Compound & Space group & Method & Result & measured \\
\hline
MoBeB & P63/mmc & DFT (PBEsol) & D$_{calc}$ 7.00 g cm⁻³; density of states at the Fermi energy 0.30 per eV per atom & - \\
monoclinic Sr$_2$CO$_6$S & No. 6 & r2SCAN meta-GGA & D$_{calc}$ 3.83 g cm⁻³; cohesion energy 5.51 eV atom⁻¹ & - \\
orthorhombic MgLa$_2$O$_4$ & No. 64 & DFT-LDA & D$_{calc}$ 6.63 g cm⁻³ & - \\
trigonal Ba$_2$H$_2$BrF & No. 156 & r2SCAN+rVV10 & D$_{calc}$ 4.81 g cm⁻³; cohesion energy 3.98 eV atom⁻¹ & - \\
tetragonal Al$_2$Au$_2$Sr & No. 139 & r2SCAN meta-GGA & D$_{calc}$ 8.29 g cm⁻³; signed distance to the hull of all other phases (positive above) -18 meV/atom; cohesion energy 3.87 eV atom⁻¹; density of states at the Fermi energy 0.49 per eV per atom & - \\
tetragonal HgRuNaAs & No. 129 & DFT (PBEsol) & D$_{calc}$ 7.88 g cm⁻³; density of states at the Fermi energy 0.37 per eV per atom & - \\
orthorhombic BeICl & No. 46 & r2SCAN+rVV10 & D$_{calc}$ 3.23 g cm⁻³; cohesion energy 3.36 eV atom⁻¹ & - \\
Rb2NaScCl6 & Fm-3m & r2SCAN+rVV10 & D$_{calc}$ 2.77 g cm⁻³; signed distance to the hull of all other phases (positive above) -11 meV/atom; cohesion energy 3.91 eV atom⁻¹ & - \\
hexagonal AlZn$_2$K$_2$As$_3$ & No. 186 & r2SCAN meta-GGA & D$_{calc}$ 3.87 g cm⁻³; signed distance to the hull of all other phases (positive above) -5 meV/atom; cohesion energy 2.72 eV atom⁻¹ & - \\
orthorhombic boron nitride & No. 71 & r2SCAN+D4 & D$_{calc}$ 2.98 g cm⁻³; signed distance to the hull of all other phases (positive above) 183 meV/atom & BN (zincblende, F-43m): density 3.49 g/cm³ (ceramic, sintered compact) \\
tetragonal Ga$_5$Li$_3$Si$_2$ & No. 115 & r2SCAN meta-GGA & D$_{calc}$ 4.25 g cm⁻³; signed distance to the hull of all other phases (positive above) 101 meV/atom; cohesion energy 2.97 eV atom⁻¹; density of states at the Fermi energy 0.20 per eV per atom & - \\
orthorhombic cesium lead fluoride & No. 33 & r2SCAN meta-GGA & D$_{calc}$ 5.96 g cm⁻³; cohesion energy 3.93 eV atom⁻¹ & CsPbF3 (Pm-3m): density 6 g/cm³ \\
PuIr2B2C & I4/mmm & r2SCAN meta-GGA & D$_{calc}$ 14.56 g cm⁻³; signed distance to the hull of all other phases (positive above) 14 meV/atom; cohesion energy 6.84 eV atom⁻¹; density of states at the Fermi energy 0.65 per eV per atom & - \\
CuAl2Se3Br2 & P-3m1 & r2SCAN+rVV10 & D$_{calc}$ 4.18 g cm⁻³; signed distance to the hull of all other phases (positive above) 34 meV/atom; cohesion energy 3.69 eV atom⁻¹; density of states at the Fermi energy 0.25 per eV per atom & - \\
perovskite KMgF3 & Pm-3m & r2SCAN meta-GGA & D$_{calc}$ 3.17 g cm⁻³; signed distance to the hull of all other phases (positive above) -24 meV/atom; cohesion energy 4.62 eV atom⁻¹ & density 3.15 g/cm³ (perovskite, single crystal, 293 K, bulk density) \\
hexagonal CeLiGe & No. 189 & r2SCAN meta-GGA & D$_{calc}$ 5.29 g cm⁻³; signed distance to the hull of all other phases (positive above) -58 meV/atom; cohesion energy 3.87 eV atom⁻¹; density of states at the Fermi energy 0.29 per eV per atom & - \\